Calculated properties

formula, space group, system, functional, remark, result
orthorhombic ordered In₀.₅Al₀.₅P₀.₅Sb₀.₅, Pmm2, "neutral vacancy on the indium sublattice (site 1 of 3), 24-atom host supercell", AM05, doubtful, net spin moment of the cell 0.098 μB; largest spin moment on one atom 0.012 μB
rhombohedral magnesium cadmium telluride Mg₂Cd₅Te₇, R3m, "tellurium-site antimony (site 6 of 7), 1-in-21 replacement", vdW-DF-cx, "doubtful: the moment doesn't fit the electron count, so bands are partly filled on this k-mesh", net spin moment of the cell 0.554 μB; largest spin moment on one atom 0.169 μB
Ca2MnI6, -, "Co substituting for Mn in a sheet, 1 in 4", r2SCAN+rVV10, -, net spin moment of the cell 18 μB; largest spin moment on one atom 4.655 μB
triclinic In₇P₆As, P1, "neutral vacancy on the indium sublattice (site 1 of 7), 28-atom host supercell", r2SCAN, "doubtful: the moment doesn't fit the electron count, so bands are partly filled on this k-mesh", net spin moment of the cell 0.663 μB; largest spin moment on one atom 0.149 μB
β-SeO₂, -, "selenium-site niobium (site 1 of 2), 1-in-8 replacement", r2SCAN+rVV10, -, net spin moment of the cell 1 μB
tetragonal ordered In₀.₅Al₀.₅P₀.₂₅As₀.₇₅, P4̄m2, "phosphorus-site germanium, 1-in-4 replacement", r2SCAN+D3(BJ)-ATM, doubtful, net spin moment of the cell 0.333 μB; largest spin moment on one atom 0.083 μB
monoclinic strontium bismuth oxide Sr₂Bi₂O₅, P2₁/c, "neutral vacancy on the bismuth sublattice, 36-atom host supercell", WC, -, net spin moment of the cell 1 μB; largest spin moment on one atom 0.760 μB
cubic antiperovskite Ca₃GeO, -, "calcium-site titanium, 1-in-24 replacement", mBEEF, -, net spin moment of the cell 2 μB; largest spin moment on one atom 1.615 μB